Calculated properties

r2SCAN+rVV10 run on PbZn2SeTe2 (space group P3m1) finished: density of states N(E) averaged over approximately EF ± 0.2 eV = 0.116 states/eV per atom
OFR2 run on Mg₇Sb (magnesium antimonide) (space group No. 187) finished: density of states N(E) averaged over approximately EF ± 0.2 eV = 0.336 states/eV per atom